Computed values

[PET-MAD-S 1.6 (machine-learned potential)] rhombohedral GeSe, under biaxial strain of +2% in the (0001) plane (remark: doubtful: it relaxed to a cell whose proportions differ from the given one's by over 8%): lowest optical-branch frequency at the BZ center (negative for an imaginary mode) = 107.2 cm^-1
[DFT (PBEsol)] 4H-ZnS: lowest optical-branch frequency at the BZ center (negative for an imaginary mode) = 52.19 cm^-1
[MACE-MPA-0 (machine-learned potential)] B2 RuAl (space group Pm-3m), under biaxial strain of +1% in the (001) plane: lowest optical-branch frequency at the BZ center (negative for an imaginary mode) = 274.6 cm^-1
[SevenNet-0+D3(BJ) (machine-learned potential)] Hf2ZrTiS8 (space group P2/m): lowest optical-branch frequency at the BZ center (negative for an imaginary mode) = 30.53 cm^-1
[PET-OMat-S (machine-learned potential)] ScAlO3 (space group R3c): lowest optical-branch frequency at the BZ center (negative for an imaginary mode) = 228.3 cm^-1
[MACE-MPA-0 (machine-learned potential)] La2PtTiS6 (space group Fm-3m): lowest optical-branch frequency at the BZ center (negative for an imaginary mode) = -165.5 cm^-1
[DFT (PBEsol)] hcp Mg (space group P63/mmc), +2.25% uniaxial strain along [11-20], other dimensions held: lowest optical-branch frequency at the BZ center (negative for an imaginary mode) = 124.8 cm^-1
[SevenNet-l3i5 (machine-learned potential)] Cs2Pt3S2Se2 (space group Fmm2), uniaxial strain ∥ [100]: +1.5%: lowest optical-branch frequency at the BZ center (negative for an imaginary mode) = 34.82 cm^-1